Computed values

NaMn7O12 (space group Im-3) was studied in r2SCAN+U, where its B_0 equals 201 GPa.

LaBC5 (space group #20) was studied in r2SCAN, where its B_0 equals 172 GPa.

ScNi4Hg (space group #216) was studied in r2SCAN, where its B_0 equals 167 GPa.

Within r2SCAN, HfTaAs (space group #62) is found to have a B_0 of 180 GPa.